DFT results

Task: estimate the LAK on r²SCAN geometries result for an In atom (bonded to 6 O; 3.67 Å from the defect) at interstitial H (charge +1; as a hydroxyl; nearest metals Zn at 2.4 Å, Zn at 2.4 Å, Ga at 2.7 Å, In at 2.9 Å and Zn at 3.4 Å) in amorphous InGaZnO4 with a low mass density of 4.75 g cm⁻³ (remark: such values missed their lab check, which had only other elements; a learned potential made the glass).
Answer: quadrupole coupling C_Q of ¹¹⁵In -250 MHz